Compound & Symmetry & Case & Method & Remark & Result \\
\hline
ordered Rb₀.₅K₀.₅SnBi & P3m1 & - & HSEsol & - & calculated E_gap (HOMO-LUMO) 0.167 eV \\
CdS & R3m & neutral Oᵢ defect, 40-atom cell, S-rich & GGA-PBEsol & - & formation energy 0.11 eV \\
La₂Pd₂In & P4/mbm & - & HSE06 hybrid DFT & doubtful: it includes the strain energy of another functional's geometry & E_form -0.99 eV/atom \\
Pt2CuZn & R-3m & neutral Zn vacancy, 36-atom cell & r2SCAN meta-GGA & - & average outward breathing displacement of the defect's nearest neighbours -0.044 Å; largest host-atom relaxation distance 0.096 Å \\